First-principles data

Q: What does r2SCAN+rVV10 give for wurtzite GaN with La on 16.7% of the cation sites ((0001) film at -1% biaxial strain, one quasi-random Ga40La8N48 cell)?
A: The volumetric mass density is 6.324 g/cc, the ω_eff,⊥ of the polar phonons (⊥ c) is 465 1/cm and the ω_eff,∥ of the polar phonons (∥ c) is 435 1/cm.

Task: estimate the r2SCAN+rVV10 result for tetragonal (P42/nmc) ZrO2 (clamped to the polar phase's (101) plane at -1% biaxial strain, in its own lowest orientation).
Answer: volumetric mass density 6.154 g/cc and effective phonon frequency of the polar modes 227 1/cm

Task: estimate the r2SCAN meta-GGA result for amorphous Pd80Si20 (without spin) (remark: not checked against measurements; a learned potential made the glass).
Answer: mass density (ρm) 10.20 g/cc and density of states at the Fermi level 0.42 states/(eV atom)

Q: What does r2SCAN+rVV10 give for scandium-doped tetragonal ZrO2 (space group P42/nmc) with Sc on 6.25% of its cation sites and compensating vacancies on 1.56% of its O sites (clamped to the polar phase's (111) plane at -2% biaxial strain, in its own lowest orientation, one quasi-random Zr30Sc2O63 cell)?
A: The volumetric mass density is 5.983 g/cc and the effective phonon frequency of the polar modes is 212 1/cm.